Computed values

Task: estimate the r2SCAN on r2SCAN+rVV10 geometries result for an S atom (bonded to 3 O and C) of intact adsorbed MeSO3H on hydroxylated monoclinic ZrO₂(1̄11) surface (4.5 bridging OH/nm²) (coverage 0.75 × 10¹⁴ cm⁻²) (remark: at best metastable, as a reacted form is lower; a bond of the surface opens).
Answer: Bader charge of S (ground state) 3.15 e, Bader charge of S (with the core hole, counting its charge) 2.30 e and adsorbate's gain of Bader electrons with the core hole (which overstates the charge transfer) 0.13

Task: estimate the r2SCAN on r2SCAN+rVV10 geometries result for an S atom (bonded to 2 O, and to O of the surface) of intact adsorbed SO2 on hydroxylated monoclinic HfO₂(1̄11) surface (2.3 terminal OH/nm², 2.3 bridging OH/nm²) (coverage 0.76 × 10¹⁴ cm⁻²).
Answer: Bader charge of S (ground state) 2.49 e

Q: What does r2SCAN on r2SCAN+rVV10 geometries give for an S atom (in C4H9S; bonded to C, and to 2 Si of the surface) of reacted BuSH (split into C4H9S (on Si) and H (on Si)) on clean (010) face of orthorhombic NiSi (Pnma, shortest axis b) (coverage 0.89 × 10¹⁴ cm⁻²) (remark: the thin slab distorts; the surface is metastable, as it has a lower form; other products may be lower)?
A: The Bader charge of S (ground state) is -0.73 e, the Bader charge of S (with the core hole, counting its charge) is -0.51 e and the adsorbate's gain of Bader electrons with the core hole (which overstates the charge transfer) is 0.56.

Q: What does r2SCAN on r2SCAN+rVV10 geometries give for a surface S atom (bonded to H and Zn, and to Al of the adsorbate; donating an H bond to S; level with the adsorbate-free surface's top heavy atom; one of 2 alike) beside the adsorbed product of the step S-H* + AlMe3 → S-AlMe2* + CH4 on zinc-blende ZnS(110), with one H2S for each top Zn, a third of them split into SH and H (coverage 0.82 per nm²) (remark: the surface is metastable, as it has a lower form; the product may have lower forms)?
A: The Bader charge of S (ground state) is -0.67 e, the Bader charge of S (with the core hole, counting its charge) is -0.46 e and the range of the initial-state S 2p3/2 shifts over the like atoms (highest less lowest) is 0.13 eV.

Q: What does r2SCAN (VASP) give for S substituting for Si at an intrinsic stacking fault (ISF) on (111) in SiC (silicon carbide) (F4̄3m, cubic) (defect charge of 0)?
A: The Bader charge of S (on the site nearest the fault plane) is 0.3 e, the shortest S-C distance (on the site nearest the fault plane) is 1.808 Å, the displacement of S off its site (on the site nearest the fault plane) is 0.24 Å, the Bader charge of S (far from the fault) is 0.1 e, the shortest S-C distance (far from the fault) is 1.799 Å and the displacement of S off its site (far from the fault) is 0.51 Å.

Task: estimate the r2SCAN meta-GGA result for O on S's site next to W on Mo's site in 2H-MoS2 (P63/mmc) (2H polytype, at the measured lattice, charge 0).
Answer: Bader charge of S (one atom 2.4 Å from the defect's centre) -0.63 e, Bader charge of Mo (mean over 2 atoms 2.4 Å from the defect's centre) 1.38 e, Bader charge of S (mean over 2 atoms 2.6 Å from the defect's centre) -0.65 e, Bader charge of S (mean over 2 atoms 3.2 Å from the defect's centre) -0.65 e, Bader charge of Mo (mean over 2 atoms 3.3 Å from the defect's centre) 1.25 e and Bader charge of S (mean over 2 atoms 3.4 Å from the defect's centre) -0.63 e

Task: estimate the r2SCAN meta-GGA result for cleavage through a sheet of S on N sites in the (10-10) plane of TaN (P-6m2) (WC-type structure, 2.95 S per nm² or 1 per 4 primitive cells of the plane, neutral cell, cut between atomic planes 1.70 Å apart, with N outermost on one side and Ta on the other, with S on the relaxed surface after cleaving, on the side cut with N outermost) (remark: r2SCAN probably overstates the clean faces' magnetism).
Answer: Bader charge of S -1.03 e, shortest S-Ta distance 2.528 Å and height of S above the outermost host atom 0.77 Å

Task: estimate the r2SCAN on r2SCAN+rVV10 geometries result for an S atom (bonded to 2 H, and to Ge of the surface) of intact adsorbed H2S on bare Ge(100) in the p(2×2) buckled-dimer reconstruction (coverage 0.78 × 10¹⁴ cm⁻²).
Answer: Bader charge of S (ground state) 0.05 e